DFT results

InAl$_2$P$_3$ [Cc, No. 9]
functional: r2SCAN meta-GGA
mean on-site interatomic force constant (IFC) for In: 150 N/m
mean on-site interatomic force constant (IFC) for Al: 175 N/m
mean on-site interatomic force constant (IFC) for P: 187 N/m

SnBSe3 [P1]
functional: r²SCAN+rVV10
mean on-site interatomic force constant (IFC) for Sn: 81 N/m
mean on-site interatomic force constant (IFC) for B: 204 N/m
mean on-site interatomic force constant (IFC) for Se: 143 N/m

barium triselenide (BaSe$_3$) [P$\bar{4}$2$_1$m, No. 113]
functional: r²SCAN+rVV10
mean on-site interatomic force constant (IFC) for Ba: 57 N/m
mean on-site interatomic force constant (IFC) for Se: 100 N/m

HgCdSe2 [P3m1]
functional: r²SCAN+rVV10
mean on-site interatomic force constant (IFC) for Hg: 67 N/m
mean on-site interatomic force constant (IFC) for Cd: 87 N/m
mean on-site interatomic force constant (IFC) for Se: 113 N/m

AgMn$_2$InTe$_4$ [I$\bar{4}$2m, No. 121]
functional: r²SCAN+rVV10
mean on-site interatomic force constant (IFC) for Ag: 52 N/m
mean on-site interatomic force constant (IFC) for Mn: 90 N/m
mean on-site interatomic force constant (IFC) for In: 115 N/m
mean on-site interatomic force constant (IFC) for Te: 107 N/m

V$_6$Si$_5$ [Ibam, No. 72]
functional: r2SCAN meta-GGA
mean on-site interatomic force constant (IFC) for V: 218 N/m
mean on-site interatomic force constant (IFC) for Si: 209 N/m

PdGeSeS2 [C2/m]
functional: r²SCAN+rVV10
mean on-site interatomic force constant (IFC) for Pd: 190 N/m
mean on-site interatomic force constant (IFC) for Ge: 241 N/m
mean on-site interatomic force constant (IFC) for Se: 161 N/m
mean on-site interatomic force constant (IFC) for S: 156 N/m

BaBr$_2$·2H$_2$O [C2/c, No. 15]
functional: r2SCAN meta-GGA
mean on-site interatomic force constant (IFC) for Ba: 69 N/m
mean on-site interatomic force constant (IFC) for O: 555 N/m
mean on-site interatomic force constant (IFC) for H: 267 N/m
mean on-site interatomic force constant (IFC) for Br: 38 N/m